First-principles data

Formula & Space group & System & Functional & E$_{vac}$ − E$_{CBM}$ [eV] \\
\hline
MgHfN2 & I-42d & (110) surface, 3.4 Å film & HSE06@PBE & 2.4 \\